First-principles data

an O vacancy with added N near the interface of amorphous SiO2 on amorphous InGaZnO4 (model 2), 1.3 Å into the amorphous InGaZnO4 from interface 2 by HISS (remark: one site in one model; a metastable level in HSE06; includes a wider rearrangement of the stack; an unsure charge correction; the same calculation in HSE06 missed its lab check) → thermodynamic transition level ε(+5/+4) relative to the valence band maximum of amorphous InGaZnO$_{4}$ 2.23 eV
missing O atom with Se added, near the boundary of amorphous Al$_{2}$O$_{3}$ on amorphous InGaZnO$_{4}$, distance from interface 1 into the amorphous InGaZnO$_{4}$: 0.2 Å by TASK (remark: one site in one model; a metastable level in HSE06; the glass itself may hold the carrier; the passivant doesn't stay bonded at the defect; includes a wider rearrangement of the stack; an unsure charge correction; its depth differs with its charge; the same calculation in HSE06 missed its lab check) → thermodynamic transition level ε(+6/+5) relative to the valence band maximum of amorphous InGaZnO$_{4}$ 0.61 eV, thermodynamic transition level ε(+4/+3) relative to the valence band maximum of amorphous InGaZnO$_{4}$ 1.73 eV, thermodynamic transition level ε(+3/+2) relative to the valence band maximum of amorphous InGaZnO$_{4}$ 0.85 eV
O vacancy with 2 added F atoms near the amorphous HfO$_{2}$/amorphous InGaZnO$_{4}$ interface, distance from interface 2 into the amorphous InGaZnO$_{4}$: 2.0 Å by TASK (remark: one site in one model; a metastable level in HSE06; the glass itself may hold the carrier; the defect moves or rebonds away from this site; involves a charge at which the stack's own anions bond to each other; the same calculation in HSE06 missed its lab check) → thermodynamic transition level ε(+2/+1) relative to the valence band maximum of amorphous InGaZnO$_{4}$ 0.94 eV